RaAuSF (#129)
functional: HSE
formation energy: -1.92 eV per atom

MgScCu3Ag (#160)
functional: DFT-LDA
remark: doubtful: it includes the strain energy of another functional's geometry
formation energy: -0.19 eV per atom

Ti3WAl2 (#123)
functional: r²SCAN
volume: 16.1 Å³ per atom

PdCu2Ag (P4/mmm)
functional: r²SCAN
calculated band gap: 0.00 eV

Cd2STe (#115), uniaxial strain ∥ [100]: +3.6%, transverse dimensions constant
functional: B3LYP
calculated band gap: 1.41 eV

Rh2PdZn3 (P4/mmm)
functional: r²SCAN
formation energy: -0.52 eV per atom

Ta2O5 (#65), pressure: 9 GPa
functional: GGA-PBEsol
lowest optical phonon at the zone centre (negative if imaginary): -63.53 cm⁻¹

AgY2ScC (#123)
functional: HSE
formation energy: -0.39 eV per atom